Calculated properties

Formula  Space group  Method  Result
Nb3W2S10  P-3m1  DFT-r2SCAN  density 5.39 g/cm³; energy above competing phases 56 meV/atom; cohesive energy 5.35 eV/atom; states at Fermi level 0.32 per eV per atom
CsSnSb  P63mc  r2SCAN+rVV10  density 5.08 g/cm³; cohesive energy 2.80 eV/atom
CsBaP  Pbcn  r2SCAN+rVV10  density 4.39 g/cm³; energy above competing phases 17 meV/atom; cohesive energy 3.09 eV/atom
ordered AuCd0.75Zn0.25  P4/mmm, No. 123  DFT-r2SCAN  density 13.71 g/cm³; energy above competing phases 5 meV/atom; cohesive energy 2.51 eV/atom; states at Fermi level 0.23 per eV per atom